HSE06 hybrid DFT predicts that Au_S defect in a free-standing 2H-WS₂ monolayer (remark: not checked against measurements) has a formation energy when neutral (from fcc Au and α-S) of 3.80 eV.
harmonic transition-state theory on r2SCAN+rVV10//rev-vdW-DF2 predicts that the reaction CCHCHCHCC* → CCHCHCHC* + C* on Al/Sc-terminated Al3Sc(111) (remark: the same calculation in rev-vdW-DF2 missed its lab check on barriers) has a log10(kf/s⁻¹) at 200 °C of 6.9, a log10(kf/s⁻¹) at 300 °C of 7.9 and a log10(kf/s⁻¹) at 400 °C of 8.7.
ωB97M(2)//PBE0-D3(BJ) predicts that the gas-phase reaction Ir(Me-amd)(cod) → Ir(Me-amd) + cod (Me-amd: N,N'-dimethylacetamidinato, cod: 1,5-cyclooctadiene) (remark: not checked against measurements) has a bond dissociation energy at 298 K (as an enthalpy) of 507.1 kJ/mol.
HSE06 ΔSCF on r2SCAN geometries gives an O atom (neighbours Zn at 2.05 Å (which has 4 O), In at 2.15 Å (6 O), In at 2.21 Å (5 O), In at 2.27 Å (6 O); 2.4 Å from the defect) at an O vacancy (charge +2; the missing O was bonded to 4 In; nearest metals In at 2.2 Å, In at 2.4 Å, In at 2.4 Å, In at 2.4 Å and Zn at 3.6 Å) in amorphous phase of In-Ga-Zn-O with 5:1:3 cation stoichiometry (remark: not checked against measurements; a learned potential made the glass; without the cell's charged background, about 0.2 eV higher per unit of positive charge) a ΔEB(O 1s) with respect to the pristine-film O average of 0.31 eV.
one-shot HSE06 on r2SCAN+rVV10 orbitals and geometries predicts that a freestanding rutile-type TiO₂ (P42/mnm) nanosheet with (001) faces and a thickness of 10 cation layers (2×2 supercell, 8 H₂O adsorbed on each surface per 84 Å² cell) (remark: the same calculation in r2SCAN+rVV10 missed its lab check) has a surface formation energy (mean of both faces, relative to the crystal and free H2O at 0 K) of -0.14 J m-2 and an average adsorption energy E_ads per H₂O molecule, referenced to the clean slab (negative if favourable) of -0.955 eV.
ωB97M-V//ωB97X-D3(BJ) predicts that dissociative ionization of gaseous AlH₂(NCO) into AlH(NCO) + H⁺ + 2 e⁻ by electron impact (remark: not checked against measurements) has a thermochemical threshold at 0 K of 17.11 eV.
r2SCAN+rVV10 gives the reaction Hf-O + H2 → Hf-H + H-O of one molecule with one Hf-O bond in amorphous HfO2 (at one 1.92 Å bond picked for a low transition state, with the attacked Hf bonded to 7 O, and the leaving O to 2 Hf at an angle of 113° to the bond, in the product) (remark: a learned potential made the glass; other bonds change too; the attacked bond doesn't fully break) a Hf(attacked)–O(leaving) distance of 2.05 Å, a distance between the attacked Hf and the attacking H of the molecule of 2.07 Å, an interatomic distance between the reacting molecule's attacking H and the migrating H of 2.01 Å and an internuclear distance r from the migrating H to the leaving-group O of 0.97 Å.
ωB97M-V//PBE0-D3(BJ) predicts that the gas-phase reaction Al(N(CH3)2)2(MeCp) → Al(N(CH3)2)(MeCp) + N(CH3)2 (remark: not checked against measurements) has an enthalpy of reaction at 298 K of 364.1 kJ/mol.
r2SCAN+rVV10//rev-vdW-DF2 predicts that SiH₂CH₃* → SiHCH₃* + H* on Ru(0001) (remark: the same calculation in rev-vdW-DF2 missed its lab check; a bond is so stretched that an adsorbate may be little more than its pieces) has an activation energy from the adsorbed reactant of 0.18 eV.
HSE06 hybrid DFT predicts that a Ge dangling bond (backed by two O and one Ge) near the interface of GeO2 on Ge(001) (model 2) (1.2 Å into the amorphous GeO2 from interface 1, Fermi level at the VBM of Ge, against H2 molecules) (remark: one site in one model; not checked against measurements) has an E_form(q = +1) with respect to the H-passivated site of 0.35 eV, an E_form(q = 0) with respect to the H-passivated site of 0.96 eV and an E_form(q = -1) with respect to the H-passivated site of 1.34 eV.
r2SCAN+rVV10 predicts that the reaction N-H* + Hf(MeCp)2Me2 → N-Hf(MeCp)2Me* + CH4 (Hf(MeCp)2Me2 = dimethylbis(methylcyclopentadienyl)hafnium) at a full inhibitor layer of acetylacetone (enol) (bound by Hacac + NH2* → C5H7O2* + NH3; 3.4 per nm²), less one molecule per cell, on a-Si₃N₄ with an areal density of 4.3 per nm² for NH₂ and 4.3 per nm² for NH (1.16 nm² of surface per supercell) (remark: one patch of a glass that a learned potential made; the slab has a lower form) has a transition-state H–C distance (reacting atoms) of 1.30 Å, a transition-state Hf–N distance (reacting atoms) of 2.86 Å, a transition-state N–H distance (reacting atoms) of 1.41 Å and a transition-state Hf–C distance (reacting atoms) of 2.50 Å.
r2SCAN+rVV10 predicts that La-doped polar orthorhombic ZrO₂ (Pca2₁) with La on 6.25% of cation sites and charge-compensating vacancies on 1.56% of O sites (zero external stress, random alloy modelled by one Zr₃₀La₂O₆₃ SQS) has a V per cation of 34.57 Å^3 and a mean displacement of the anions along the polar axis from the cubic fluorite positions of 0.276 Å.
rev-vdW-DF2 gives SiH2I2 adsorbed on Si-terminated PtSi(011) (axes b < a < c) precovered with 6.3 Cl per nm² (slab area 1.58 × 10⁻¹⁴ cm² per cell) (remark: this method missed its lab check on clean surfaces; the surface itself rearranges; it binds differently on the clean surface) a change in adsorbate binding energy from the clean surface (positive = weakened, negative = strengthened) of 0.26 eV.
HSE06 (partly with r2SCAN force constants) + T-matrix and Boltzmann transport predicts that a nickel substitutional on carbon in 3C-SiC (F4̄3m) (defect charge +2, off-center Ni resembling an interstitial next to a vacancy, scattering by free carriers excluded, 1e20 defects per cm³) (remark: the same calculation in r2SCAN missed its lab check on dopants that give free carriers; from a small supercell, whose images affect the defect strongly) has a mean phonon-defect scattering rate τ⁻¹ at 2 THz from the mass perturbation VM alone of 0.20 ns⁻¹, a mean phonon-defect scattering rate τ⁻¹ at 3 THz from the mass perturbation VM alone of 1.3 ns⁻¹, a mean phonon-defect scattering rate τ⁻¹ at 4 THz from the mass perturbation VM alone of 5.4 ns⁻¹, a mean phonon-defect scattering rate τ⁻¹ at 6 THz from the mass perturbation VM alone of 75 ns⁻¹, a mean phonon-defect scattering rate τ⁻¹ at 8 THz from the mass perturbation VM alone of 120 ns⁻¹ and a mean phonon-defect scattering rate τ⁻¹ at 12 THz from the mass perturbation VM alone of 47 ns⁻¹.
detailed balance with unit sticking on RPBE//rev-vdW-DF2 gives CH3CCH adsorbed on Mo(111) (remark: the same calculation in rev-vdW-DF2 missed its lab check on binding energies) a log₁₀ of the desorption rate coefficient in s⁻¹ at 200 °C of -4.1, a log₁₀ of the desorption rate coefficient in s⁻¹ at 300 °C of -0.3 and a log₁₀ of the desorption rate coefficient in s⁻¹ at 400 °C of 2.3.
r2SCAN meta-GGA gives a Zn atom (bonded to 5 O; 3.95 Å from the defect) at interstitial H (charge -1; as H on metal; nearest metals Ga at 1.7 Å, Ga at 1.7 Å, Ga at 2.8 Å, Ga at 3.1 Å and Zn at 3.3 Å) in amorphous phase of In-Ga-Zn-O with 2:1:1 cation stoichiometry (remark: not checked against measurements; a learned potential made the glass; usually not the lowest form at this charge; without the cell's charged background, about 0.2 eV higher per unit of positive charge; with the core hole its sign may differ) a Zn 1s binding energy shift without final-state effects, relative to the Zn average in the defect-free film of -0.20 eV and a Zn 1s binding energy shift in the initial-state approximation, relative to the same atom without the defect of 0.11 eV.
HSE06 hybrid DFT gives a copper substitutional on hafnium in ordered Hf₀.₅Zr₀.₅O₂ (Pc) (chemically ordered alloy, most stable configuration at every charge state) (remark: the supercell may bias an open shell's anisotropy; not checked against measurements) a dE_f/dε_∥ ((001) biaxial strain, tension positive, charge state -1, EF = E_VBM) of 40 meV/% and a strain derivative of the defect formation energy under uniaxial tension along [100], charge state -1, Fermi level at the VBM of 20 meV/%.
DD-RSH-CAM gives a nickel substitutional on zirconium in t-ZrO₂ (remark: this method missed its lab check on levels) a zero-phonon line for electron capture in charge state -1 of 4.42 eV, a Franck-Condon shift dFC for capture of an electron by a center of charge -1 of 1.48 eV, a ⟨ħω⟩ (e⁻ capture, initial q = -1) of 67 meV, a lower bound on the HR factor for electron capture at charge -1 of 22.0, a classical electron capture barrier ΔEb (initial charge -1) of 1.47 eV and a free-to-bound emission peak (radiative electron capture, initial q = -1) of 2.95 eV.
ωB97M-V//ωB97X-D3(BJ) predicts that gaseous FeBr(CO)4 (name: bromotetracarbonyliron) has a Fe(3d) character of the hole left by vertical ionisation of 64 %, a Br(4p) character of the hole left by vertical ionisation of 11 %, a C(2p) character of the hole left by vertical ionisation of 9 %, a C(2s) character of the hole left by vertical ionisation of 8 %, an O(2p) character of the hole left by vertical ionisation of 4 % and an rms radius of the hole orbital for vertical ionization of 1.5 Å.
r2SCAN+rVV10 gives Ca-doped wurtzite ZnO with Ca on 41.7% of cation sites (zero external stress, random alloy modelled by one Zn₂₈Ca₂₀O₄₈ SQS) an effective coordination number of Zn of 3.9, a mean bond length around Zn of 1.992 Å, an effective coordination number of Ca of 4.2, a mean bond length around Ca of 2.234 Å, an effective coordination number of O of 3.7 and a mean bond length around O of 2.060 Å.
r2SCAN with HSE06 band edges + a polaron self-interaction correction gives K on Zn's site in ZnInGaO4 (R3m) (remark: such peaks were too low in GaN; this method missed its lab check on levels) a free-to-bound emission peak (radiative electron capture, initial q = 0) of 1.14 eV.
RPBE + transition-state theory with r2SCAN vibrations gives a silicon self-interstitial in YSi (Cmcm) (remark: the same calculation in r2SCAN missed its lab check on diffusion in compounds; a lower path may exist) a log10(D_defect,a / cm² s⁻¹) at 300 °C of -12.5.
ωB97X-D3(BJ) predicts that the gas-phase addition Nb((CH3)3CN)(N(CH3)2)3 + HCl → Nb((CH3)3CNH)(N(CH3)2)3Cl has a distance in the product between the formerly bonded H and Cl atoms of 2.51 Å, a MBO of the broken H–Cl bond in the product of 0.00, a newly formed Nb–Cl bond distance in the product of 2.50 Å, a Mayer bond order between the newly bonded Nb and Cl atoms in the product of 0.97, a newly formed H–N bond distance in the product of 1.01 Å and a Mayer bond order between the newly bonded H and N atoms in the product of 0.91.
ωB97M(2)//PBE0-D3(BJ) predicts that the gas-phase reaction AsBr3 → AsBr2 + Br has a bond dissociation energy at 298 K (as an enthalpy) of 245.7 kJ/mol.